DFT results

- Mg4Ga2AsPN8 (space group Pm): DFT-PBEsol static εr 9.3
- Cd2Hg3STe4 (space group Cm), under uniaxial strain of -0.8% in the [010] direction: DFT (r2SCAN) volume 33.2 A^3/atom
- ZrTiVS6 (space group Cm): r²SCAN+D3(BJ) volumetric mass density 3.537 g/cm3, mean nearest-neighbour distance 2.388 Å, cell length a 12.92 Å, lattice constant b 3.510 Å, lattice parameter c 8.252 Å, lattice angle β of the conventional cell 106.3 deg
- AlNbO4 (space group C2/c): hybrid DFT (HSE06) theoretical minimum direct band gap 4.564 eV